Computed values

| formula | system | theory | remark | change in the ferromagnetic slab's spin moment on coating [μB per molecule] |
|---|---|---|---|---|
| clean Co(0001) single-crystal surface | ordered monolayer of the thiol C11H24OS (R-SH → RS* + ½ H2, R = 11-hydroxyundecyl), grafting density 3.81 molecules/nm², 1 per simulation cell | r2SCAN+rVV10 on rev-vdW-DF2 geometries | not checked against measurements; uncertain by about 0.2 μB | 0.1 |